SnGeO₄ (Cmmm, no. 65), +3% [100] uniaxial strain
functional: PBEsol
volume: 11.0 Å³ per atom

Hf₂WMo₃N₆ (P3m1, no. 156), at 4.5 GPa
functional: PBEsol
volume: 10.3 Å³ per atom

Nb₅MoC₃As₃ (P3m1, no. 156)
functional: r²SCAN
volume: 14.2 Å³ per atom

Be2Si (Fm-3m)
functional: PBEsol
volume: 12.1 Å³ per atom

Fe₂Co₂₁B₆ (Fm-3m, no. 225)
functional: MACE-MPA-0 (machine-learned potential)
volume: 9.8 Å³ per atom

SnGa₂O₄ (Ama2, no. 40)
functional: PBEsol
volume: 14.8 Å³ per atom

Zr3AlN (Cmcm)
functional: PBE
volume: 17.6 Å³ per atom

InAl₃O₆ (R32, no. 155), biaxial ε∥ = -2%, (0001) plane
functional: PBEsol
volume: 9.3 Å³ per atom

LaBiV₂O₈ (I-4m2, no. 119)
functional: PBEsol
volume: 14.6 Å³ per atom

CaZnO₂ (P-6m2, no. 187)
functional: r²SCAN
volume: 14.0 Å³ per atom

Pt₆InBi (P4/mmm, no. 123), -0.75% [001] uniaxial strain
functional: SevenNet-0 (machine-learned potential)
volume: 17.4 Å³ per atom

Pb₂ZrTiO₆ (P4mm, no. 99), biaxial ε∥ = -0.8%, (001) plane
functional: AM05
volume: 13.5 Å³ per atom